At the r²SCAN+rVV10 with HSE06 band edges level, a vertical magnesium hydroxide/gallium germanium telluride heterostructure of monolayers shows a conduction-band edge of Mg(OH)₂ above that of GaGeTe of 2.71 eV.